| Crystal | Case | Theory | Remark | Average formation energy per adsorbate with respect to solid Cu, 2.1 adsorbates/nm² [eV] |
|---|---|---|---|---|
| an adlayer of atomic Cu on Al/Cu-terminated θ-CuAl2(101) | 1.41 nm² cell | r²SCAN+rVV10//rev-vdW-DF2 | not checked against measurements; lies above a mixture of thinner and denser layers in rev-vdW-DF2 | -0.06 |